Simulation summary

defect chalcopyrite Al2Te4Zn(100) slab; band alignment in G0W0 (on r2SCAN's bands); ionization energy (G0W0) 7.01 eV; E_vac − E_CBM (G0W0, most stable face) 4.07 eV
trigonal Ga2S3 (P321); vdW-DF3-opt2; calculated density 3.71 g/cm^3; formation energy with respect to competing phases 66 meV/atom [expt.: Ga2S3 (β): density = 3.63 g/cm³ (300 K)]
triclinic Cd2Ge4MgN8Zn(010) slab (P1), against: water; r2SCAN+rVV10 (remark: about 0.5 eV more on a face of like energy); ionization potential (semilocal DFT) 5.89 eV; electron affinity χ from a semilocal functional 3.71 eV
Ir8Pt3Hg3CdGa3Al6 (Pmm2); r2SCAN meta-GGA; cell volume per atom 15.2 Å3/atom
orthorhombic Al4Y (Imma); r2SCAN meta-GGA; rigidity modulus 58 GPa; Young's modulus E 140 GPa
orthorhombic BiS3Sc (Fddd), neutral vacant bismuth site (VBi); r2SCAN+rVV10; change in net magnetic moment per vacancy 0.00 μ_B
monoclinic BaCa4O14Rb6Zr3 (C2); r2SCAN meta-GGA; cell volume per atom 16.2 Å3/atom
orthorhombic Ba2Cu5Si2(001) slab (Cmcm); r2SCAN meta-GGA; workfunction 1.95 eV
LiCaLaWO6 (Pc); r2SCAN meta-GGA; calculated density 6.36 g/cm^3; formation energy with respect to competing phases 13 meV/atom; atomization energy per atom 6.26 eV per atom
orthorhombic AlMnZr (Cmcm); r2SCAN meta-GGA; signed spin polarisation of the current (majority +, minority −) 0.00 %; smallest principal value of the plasma frequency tensor 1.20 eV; max. eigenvalue of the ωp tensor 1.63 eV; electron mean free path–resistivity product λρ_0 42.9 10⁻¹⁶ Ω m²; minimum ρλ over the transport axes 32.8 10⁻¹⁶ Ω m²; product of bulk resistivity and mean free path along the least favourable axis 66.2 10⁻¹⁶ Ω m²
cubic BeS4Zn3 (P-43m); r2SCAN+rVV10; calculated density 3.84 g/cm^3; formation energy with respect to competing phases 19 meV/atom; atomization energy per atom 3.68 eV per atom
hexagonal KMo35P28Sb14 (P-6); r2SCAN+rVV10; calculated density 6.86 g/cm^3; formation energy with respect to competing phases 54 meV/atom; atomization energy per atom 4.97 eV per atom; density of states at the Fermi energy 0.43 per eV per atom